Calculated properties

Within rVV10, Zr2Rh4AlSb (R-3m, #166) is found to have a formation energy from the elements of -0.78 eV/atom.
ordered Ga0.5Al0.5As0.25Sb0.75 (Pm, #6) was studied in GGA-PBEsol, where its formation energy from the elements equals -0.16 eV/atom.
Within GGA-PBE, chalcopyrite MgSiSb2 is found to have a formation energy from the elements of -0.04 eV/atom.
Within PBE+D3(BJ), MoReSSe3 (P3m1, #156) is found to have a formation energy from the elements of -0.45 eV/atom.
Within r²SCAN, W3TaSe5Te3 (Pm) (remark: doubtful: it includes the strain energy of another functional's geometry) is found to have a formation energy from the elements of -0.45 eV/atom.
An atomically thin sheet of ordered ReS1.5Se0.5 was studied in PET-OMat-S (machine-learned potential), where its formation energy from the elements equals -0.34 eV/atom.
Within PBE+D3(BJ), CuAl2SnO6 (P-3m1, #164) is found to have a formation energy from the elements of -1.94 eV/atom.
PtB (P63/mmc, #194) was studied in optB88-vdW, where its formation energy from the elements equals 0.19 eV/atom.